First-principles data

| Crystal | Functional | Closest C(ads)–Al(surf) contact [angstrom] | Closest N(ads)–Al(surf) contact [angstrom] | C–H bond length in the adsorbate [angstrom] | C–N bond length in the adsorbate [angstrom] | N–H bond length in the adsorbate [angstrom] |
|---|---|---|---|---|---|---|
| CH2NH2 adsorbed on Al-terminated D023-ZrAl3(110) | rev-vdW-DF2 | 2.05 | 2.02 | 1.10 | 1.51 | 1.03 |